With RPBE//r2SCAN+rVV10, we obtain for the reaction Co* + NMe3(g) → Co(NMe3)* at a top Co atom (originally bonded to 5 Cl) on CoCl2(10-14) (1.49 nm² cell) (remark: not checked against measurements) a reaction energy of ligand uptake of -0.20 eV.
Calculations on C on B's site in BN (F-43m) (charge -1, C relaxed off the site, no free-carrier scattering, 1e20 defects/cm³) with r2SCAN + T-matrix and Boltzmann transport (remark: this method missed its lab check on dopants that give free carriers; the defect's scattering is probably a little low) yield an average phonon-defect scattering rate at 3 THz of 0.13 ns⁻¹, an average phonon-defect scattering rate at 4 THz of 0.43 ns⁻¹, an average phonon-defect scattering rate at 6 THz of 2.7 ns⁻¹, an average phonon-defect scattering rate at 8 THz of 13 ns⁻¹, an average phonon-defect scattering rate at 12 THz of 100 ns⁻¹ and an average phonon-defect scattering rate at 16 THz of 110 ns⁻¹.
With r2SCAN+rVV10, we obtain for the reaction aniline → NHPh* + H* (by N-H scission) on Cu (100), bare (slab cell with a surface area of 1.01 nm²) (remark: not checked against measurements) a ΔE<sub>rxn</sub> (separated reactants → adsorbed products) of -1.32 eV.
With ωB97X-D3(BJ), we obtain for gaseous MoH(OSi(OSiH3)3)Cp2 a permanent electric dipole moment (μ) of 5.49 D.
With r2SCAN on rescaled PBEsol geometries, we obtain for a freestanding 1.8 nm thick membrane with (110) surface orientation, made of AlCo (Pm-3m) (thickness of 9 atomic planes) a DOS at E<sub>F</sub> of 0.390 states/(eV atom).
Calculations on a rearranged OH-bearing amorphous InGaZnO<sub>4</sub> slab with 1.7 Br atoms per nm² in place of OH (A = 1.16 nm² per surface cell) with rev-vdW-DF2//r2SCAN+rVV10 (remark: one patch of a glass that a learned potential made) yield a shift of the vacuum level from the unmodified surface, relative to the potential deep in the slab of 0.60 eV.
Calculations on the Sb<sub>Sn</sub> defect in inverse spinel SnZn<sub>2</sub>O<sub>4</sub> (P4<sub>1</sub>22) with HSE06 (remark: a further charge may be stable; this method missed its lab check) yield a highest stable charge state of 1 e and a lowest charge state that is stable of 0.00 e.
Calculations on an O-vacancy defect near the Hf<sub>0.5</sub>Zr<sub>0.5</sub>O<sub>2</sub>(100) (orthorhombic)/SiO<sub>2</sub> (amorphous) interface (0.6 Å into the amorphous SiO2 from interface 1, total charge 0, reaction: among the atoms of the O vacancy + H2, a step that breaks Zr-H, Hf-H and Si-H and forms Zr-H, Hf-H and Si-H) with HSE06 (remark: one path at one site in one model; not checked against measurements) yield a ΔE<sub>rxn</sub> of 0.00 eV.
Calculations on the ledge along [011] on the (100) surface terminated by the Al layer of AlNi (Pm-3m) (vicinal (3 -1 1), 6.1 Å terraces, step height one layer, no reconstruction, lowest-energy PBEsol edge termination at mid-range μ, minimum edge CN = 7 on Al, Al deficit of 1 per period vs. bulk plus terraces) with RPBE on rescaled PBEsol geometries (remark: the same calculation in r2SCAN+rVV10 missed its lab check) yield a step energy per repeat unit at the midpoint of the pure-element chemical potential limits of 195 meV, a ledge energy per unit length at the centre of the chemical potential window set by the pure elements of 47.2 meV/Å, a formation energy per step period at the chemical potential of elemental nickel of -450 meV and a formation energy per step period at the chemical potential of elemental aluminum of 839 meV.
With HSE06 on r2SCAN geometries, we obtain for a Zn atom (neighbours O at 1.92, 1.95, 1.98 and 1.99 Å; nearest metal Ga at 2.86 Å; 4.09 Å from the defect) at an O vacancy holding one H (charge 0; as H on metal; the missing O was bonded to 3 Ga; nearest metals Ga at 1.7 Å, Ga at 2.0 Å, Ga at 2.1 Å, Ga at 3.4 Å and Ga at 3.6 Å) in a-In–Ga–Zn–O with cation ratio In:Ga:Zn = 1:3:2 (remark: not checked against measurements; a learned potential made the glass; the isotropic part lacks core polarization; this form is never the stable one in HSE06) an isotropic ⁶⁷Zn hyperfine coupling constant of 13.0 MHz, a ⁶⁷Zn hyperfine principal value (smallest in magnitude) of 12.3 MHz, a principal ⁶⁷Zn HFCC (middle in magnitude) of 12.5 MHz and a largest-magnitude principal component of the zinc-67 hyperfine interaction of 14.2 MHz.
With PBE0-D3(BJ), we obtain for the gas-phase reaction InH2(vinyl) → InH3 + C2H2 (remark: not checked against measurements) a ΔH‡_298K for a single step of 211.7 kJ mol⁻¹ and a single-step entropy of the transition state relative to the reactants at 298 K and 1 bar of -7 J/(mol K).
With rev-vdW-DF2, we obtain for the Ga_Si defect 2.5 Å beneath the Ni/Si-terminated (111) surface of NiSi (c > a > b cell setting) (remark: this method missed its lab check on pure metals) a substitutional incorporation energy (Ga source: gaseous GaH<sub>3</sub> minus 3/2 H<sub>2</sub>, Si sink: crystalline Si) of -1.15 eV and a segregation energy ΔE<sub>seg</sub> referenced to a like site 4.9 Å beneath the surface (negative values favour this site) of 0.09 eV.
With LDA, we obtain for non-ferroelectric orthorhombic HfO<sub>2</sub> with Pbcn symmetry (in-plane cell vectors of the polar phase's (001) plane scaled by +2% biaxial strain, own orientation of lowest energy) (remark: not checked against measurements) a min(a<sub>pc</sub>, b<sub>pc</sub>, c<sub>pc</sub>) of 5.077 Å, a pseudocubic lattice parameter b<sub>pc</sub>, with a<sub>pc</sub> ≤ b<sub>pc</sub> ≤ c<sub>pc</sub> of 5.286 Å and a longest edge of the pseudocubic cell of 5.470 Å.
Calculations on Mg<sub>Ga</sub>-B<sub>Ga</sub> in GaN (charge -1, C1 symmetry, local vibrational mode: the 5th highest of 8, in a phonon gap) with r2SCAN (remark: its lab check passed, but had no case like this) yield a harmonic frequency ω of 503 cm⁻¹ and a harmonic vibrational frequency with the defect's ¹¹B replaced by ¹⁰B of 510 cm⁻¹.
Calculations on an O atom (bonded to 3 Al at 1.73 to 1.96 Å; 5.4 Å into the amorphous Al2O3 from the interface) in a stack of amorphous Al2O3 on amorphous InGaZn4O7 with r2SCAN ΔSCF on HSE06 geometries (remark: atoms' shifts narrowly missed their lab check; one small model of the interface; includes this model's interface dipole) yield a ΔBE(O 1s) vs. the amorphous InGaZn<sub>4</sub>O<sub>7</sub> interior mean of 0.64 eV.
Calculations on the aqueous cleavage of the Si-N bond of SiF3-NHSiH3 (a cluster model of silicon nitride) by HF with H3O⁺ (3 further explicit waters, etchant at 1 mol/L, its parts already together, associative path) with r2SCAN-D4/SMD//B3LYP-D4 (remark: this method missed its lab check; no saddle was found, so a constrained structure stands in for it) yield a free energy of the third transition state (Si-N bond breaking) with respect to the isolated reactants at 25 °C of 8.8 kJ mol⁻¹.